[transition-state theory on r2SCAN+rVV10 (no better than guessing on published processes)] clean Cu(111) surface versus an a-SiO2 surface with 4.1 OH groups per nm², initial uptake of isopropoxodimethylaluminium after the inhibitor acetic acid (100 Pa; a full layer wherever it stays), precursor at 10 Pa (remark: this method missed its lab check on sticking probabilities; first steps on ideal surfaces, not a film's selectivity; one patch of a glass that a learned potential made; the reference surface relaxed to a lower form; the slab has a lower form; this approach missed its lab check on selectivity; uptake on Cu(111) is rough; uptake on SiO2 may be too low): lg of the substrate-to-substrate uptake rate ratio, Cu(111) divided by SiO2, T = 250 °C = -1.6